Calculated properties

Compound	Symmetry	System	Functional	Remark	Heat of formation [eV per atom]	expt.
Cs2K2Ag2SbBi	Pm, monoclinic	-	r2SCAN+rVV10	doubtful: it includes the strain energy of another functional's geometry	-0.42	-
MgCdAl3GaO8	R3m, rhombohedral	-	DFT-PBEsol	-	-2.59	-
B2S2Te	P-3m1	-	DFT (LDA)	doubtful: it includes the strain energy of another functional's geometry	0.04	-
Ga4AlIn3Sb8	R3m, rhombohedral	-	DFT-r2SCAN	doubtful: it includes the strain energy of another functional's geometry	-0.21	-
Zn3HgCd4Te8	C2, monoclinic	-	DFT-PBEsol	-	-0.35	-
K4HfZrF12	C2, monoclinic	-	SevenNet-l3i5 (machine-learned potential)	-	-3.46	-
Sr4Ca4Sn3Ge	Pm, monoclinic	-	DFT-PBEsol	-	-0.69	-
3R-WS2	-	2D slab, 1-layer	r2SCAN+rVV10	doubtful: it includes the strain energy of another functional's geometry	-0.91	-
SnPtS4	C2/m	sheet, 1 layer	PET-OMat-S (machine-learned potential)	doubtful: it includes the strain energy of another functional's geometry	-0.40	-
HfO2	P42/nmc	-	DFT (LDA)	doubtful: it includes the strain energy of another functional's geometry	-3.97	HfO2 (monoclinic, P21/c): formation enthalpy = -1144.7 kJ/mol (298 K)
Sn3Si2C4Ge	P1, triclinic	-	DFT-r2SCAN	doubtful: it includes the strain energy of another functional's geometry	0.44	-
MgCdZnHgTe4	Aem2, orthorhombic	-	PET-MAD-S 1.6 (machine-learned potential)	-	-0.62	-
YSc3Al2N6	Pm, monoclinic	-	DFT-r2SCAN	-	-1.76	-
CoPd	Pmmn, orthorhombic	-	PET-OMat-S (machine-learned potential)	-	0.04	-
ScInN2	P3m1, trigonal	-	DFT-PBE	doubtful: it includes the strain energy of another functional's geometry	-0.76	-
CuO	P42/mmc, tetragonal	-	SevenNet-0 (machine-learned potential)	-	-0.61	CuO (monoclinic, C2/c): formation enthalpy = -0.8152 eV/atom